Calculated properties

B$_2$PSb (#122), lattice fixed to that of B$_2$PAs | hybrid DFT (HSE06) | theoretical lowest direct bandgap: 1.513 eV
In$_2$GaTeSe$_2$ (#156), uniaxial [11$\bar{2}$0] strain of -0.8% | TASK | theoretical lowest direct bandgap: 0.824 eV
TiNbAl (#194) | DFT-PBEsol | mean density of states in a window of roughly ±0.2 eV centred on E$_F$: 0.463 states/eV per atom
InGa$_5$As$_6$ (#157), uniaxial [11$\bar{2}$0] strain of +3% | hybrid DFT (HSE06) | softest optical mode frequency at q = 0 (negative if unstable): 56.81 1/cm